compound, system, method, remark, excess stress per face along the cell's 5.06 Å edge (positive if tensile) [N/m], excess stress per face perpendicular to the cell's 5.06 Å edge (positive if tensile) [N/m], magnitude of the shear excess stress per face along the cell's 5.06 Å edge [N/m]
vacuum-separated ZrO₂ (101) slab containing 8 cation planes and constructed from the non-centrosymmetric orthorhombic structure (space group Pca2_1), "polar axis c, with 1 × (O²⁻ added on the positive face and O²⁻ taken off on the negative face) per 37 Å² cell", r2SCAN+rVV10, not checked against measurements; includes the effect of the field from its faces' net charge, -0.47, 7.05, 0.74